Simulation summary

Q: What does GW (G0W0@r²SCAN) give for a 2D slab of Ge2SeTe (-1.5% uniaxial strain along a shortest lattice vector)?
A: The theoretical minimum direct energy gap is 1.104 eV.

Task: estimate the r2SCAN result for MgAg2GeSe4 in I-42m.
Answer: mean atomic volume 25.8 Å3/atom

Q: What does PBEsol give for tetragonal MnPd5As in P4/mmm (-3% biaxial strain in the (001) plane) (remark: not the ground state)?
A: The magnetization M is 0.00 μ_B/atom.

Q: What does PET-OMat-S (machine-learned potential) give for tetragonal VRuCoCd in P4mm?
A: The E_form is -0.01 eV/atom.